{"formula": "trigonal P (elemental phosphorus)", "sg": "P-3m1, No. 164", "xc": "optPBE-vdW", "theoretical band gap Eg [eV]": 0.4, "observed": "P (black phosphorus, Cmce): band gap = 0.3 eV (bulk)"}
{"formula": "monoclinic Sn2Pt2S6TeSe", "sg": "Cm, No. 8", "xc": "r²SCAN", "remark": "doubtful: it includes the strain energy of another functional's geometry", "formation energy per atom [eV/atom]": -0.5}
{"formula": "MoPd3", "sg": "Pmm2", "xc": "PET-OMAD-S (machine-learned potential)", "formation energy per atom [eV/atom]": 0.0}
{"formula": "rhombohedral YAuTe2", "sg": "R-3m, No. 166", "xc": "GGA-PBEsol", "direction-averaged hole mass mh (harmonic mean) [mₑ]": 0.285, "Voigt–Reuss–Hill shear modulus [GPa]": 6.17, "polycrystalline Young's modulus (Hill) [GPa]": 17.57, "elastic stiffness coefficient c11 [GPa]": 38.10, "elastic stiffness coefficient c12 [GPa]": 21.52}
{"formula": "trigonal In7Sn2", "sg": "P-31m, No. 162", "case": "under biaxial strain of +1.6% in the (11-20) plane", "xc": "r²SCAN", "cell length a [Å]": 5.913, "c-axis lattice parameter [Å]": 8.158, "ρ [g/cm³]": 7.097, "mean nearest-neighbour distance [Å]": 3.340, "shortest Sn–neighbor distance in the first coordination shell [Å]": 3.337, "longest Sn bond length in the first coordination shell [Å]": 3.456}
{"formula": "NaLaIn2I6", "sg": "R3", "xc": "r²SCAN", "remark": "without LO-TO splitting", "highest optical phonon frequency at Γ [1/cm]": 131}
{"formula": "HfZrO4", "sg": "Pc", "case": "-0.5% biaxial strain in the (001) plane", "xc": "DSH+SOC", "theoretical band gap Eg [eV]": 6.6}
{"formula": "triclinic SeS3", "sg": "P1, No. 1", "xc": "LDA", "volume [A^3/atom]": 23}
{"formula": "tetragonal CaLa2Ga3", "sg": "P4/mmm, No. 123", "xc": "SevenNet-0 (machine-learned potential)", "incompressibility [GPa]": 44}
{"formula": "tetragonal YMoSi", "sg": "P4/nmm, No. 129", "xc": "SevenNet-l3i5 (machine-learned potential)", "volume [A^3/atom]": 20}
{"formula": "monoclinic Ba2Cu3AgO4", "sg": "C2/m, No. 12", "xc": "r²SCAN", "wavenumber of the lowest-lying optical phonon at the Brillouin zone centre (negative if imaginary) [1/cm]": 26.90}
{"formula": "rhombohedral Ga3AlN3Sb", "sg": "R3m, No. 160", "xc": "PET-OMat-S (machine-learned potential)", "volume [A^3/atom]": 15}
{"formula": "trigonal RuCoPbO6", "sg": "P312, No. 149", "case": "at 6 GPa", "xc": "HSEsol", "largest atomic spin magnetic moment [μB]": 1.729}
{"formula": "orthorhombic W2InGaO8", "sg": "Imm2, No. 44", "case": "at 3 GPa", "xc": "r²SCAN", "cell length a [Å]": 6.558, "b [Å]": 6.563, "c-axis lattice parameter [Å]": 6.231, "ρ [g/cm³]": 8.424, "mean nearest-neighbour distance [Å]": 1.954, "shortest O–neighbor distance in the first coordination shell [Å]": 1.906}
{"formula": "cubic BaSrAuP", "sg": "F-43m, No. 216", "xc": "HSE", "volume [A^3/atom]": 29}
{"formula": "Cs3RbPb4Br12", "sg": "Pm", "xc": "r2SCAN-L", "direction-averaged hole mass mh (harmonic mean) [mₑ]": 1.700}